DFT results

Formula, System, Functional, Remark, Zero point energy (ZPE) [eV]
gaseous V(NtBu)H3, name: (tert-butylimido)trihydridovanadium, ωB97X-D3(BJ), -, 4.007
gaseous Ti(OMe)4(OMe2)⁺, "doublet, cation of: (dimethyl ether)tetramethoxotitanium", ωB97X-D3(BJ), -, 6.771
gaseous MnCp(CO)(PF3)⁺, "quartet, cation of: carbonyl(cyclopentadienyl)(trifluorophosphine)manganese", ωB97X-D3(BJ), a ground state's spin is unsure, 2.843
gaseous Nb(CF3)Cl4⁻, "doublet, anion of: tetrachloro(trifluoromethyl)niobium", ωB97X-D3(BJ), -, 0.480
gaseous SbCl2(NiPr2)⁻, "doublet, anion of: dichloro(diisopropylamido)antimony", ωB97X-D3(BJ), -, 5.364
gaseous Sc(allyl)3⁺, "doublet, cation of: tris(allyl)scandium", ωB97X-D3(BJ), -, 5.658